{"formula": "α-quartz GeO2", "sg": "P3_121, trigonal", "case": "germanium-site yttrium adjacent to oxygen-site fluorine, charge +1, spin 1/2, about C1 symmetry, nucleus: F with 1 Ge at 1.82 Å and 1 Y at 2.19 Å, part of the defect, 2.94 Å from the atom with the most spin", "xc": "PBEsol on HSE06 geometries", "remark": "in a test radical the isotropic part was over 25% off the all-electron value", "¹⁹F isotropic hfc constant [MHz]": -5.03, "anisotropic ¹⁹F hyperfine constant b (A∥ = a + 2b) [MHz]": 1.93}
{"formula": "HfZrO4", "sg": "Pc", "case": "Al on Zr's site next to F on O's site, polar orthorhombic phase, Hf and Zr in alternate (001) planes, charge +1, spin 1/2, on the O site with 2 Hf and 1 Zr at a mean 2.11 Å, about C1 symmetry, nucleus: F with 2 Hf at 2.11 to 2.26 Å and 1 Al at 2.29 Å, part of the defect, 2.92 Å from the atom with the most spin", "xc": "PBEsol on HSE06 geometries", "remark": "a lower, rearranged state exists; in a test radical the isotropic part was over 25% off the all-electron value", "¹⁹F isotropic hfc constant [MHz]": -5.91, "anisotropic ¹⁹F hyperfine constant b (A∥ = a + 2b) [MHz]": 2.07}